disilicon dinitride oxide [Cmc2_1, no. 36], Ti_Si, charge -1, spin 1/2, about C1 symmetry, nucleus: Ti with 1 O at 1.84 Å and 3 N at 1.95 to 1.97 Å, part of the defect and with the most spin; PBEsol on HSE06 geometries (remark: not checked against measurements); ⁴⁷Ti QCC 31.7 MHz